DFT results

| Formula | Symmetry | Theory | Result |
|---|---|---|---|
| MoHfAl₂O₈ | Cm | DFT-PBEsol | electron band mass 1.98 m₀ |
| Ga₂LiNaTe₄ | I4̄ | DFT (LDA) | direction-averaged hole mass m_h (harmonic mean) 0.360 m₀ |